First-principles data

DFT (LDA) predicts that NbPt [R-3m] (remark: doubtful) has an average Fermi velocity of 5.753 10⁵ m/s.
DFT-HSE06 gives Na₂BaGeSSe₃ [Cmc2₁, No. 36] a formation energy from the elements of -1.26 eV atom⁻¹.
MACE-MPA-0 (machine-learned potential) predicts that MnFe5Ni2 [Pmmm] has a Hill-averaged shear modulus G_H of 58.18 GPa, a VRH Young's modulus of 155.8 GPa, a ν (Hill average) of 0.339, a longitudinal wave speed c_L in a polycrystal of 5.479 km s⁻¹, a shear sound speed (polycrystalline) of 2.705 km s⁻¹ and a Debye temperature derived from elastic moduli of 397.2 K.
DFT-PBEsol predicts that AlTiO₃ [Pnma, No. 62] (biaxially strained by +4.5% in the (001) plane, cell otherwise fixed) has a DOS near E_F (about ±0.4 eV) of 0.445 states/eV per atom, a spin polarization ratio near the Fermi energy of 98.43 %, a largest single-site spin moment (m_max) of 0.909 μ_B, an energy relative to the unstrained structure of 52.27 meV atom⁻¹ and a mean in-plane stress (negative in compression) of 19.02 GPa.